Computed values

formula, space group, case, theory, calculated lowest direct bandgap [eV]
trigonal Cd2MgS3 (11-20), P3m1, 8.2 Å thick film, HSE06@PBE, 3.101
CaMg2Sb2, P-3m1, "(10-11) surface, 10.6 Å film", DFT-PBE, 1.114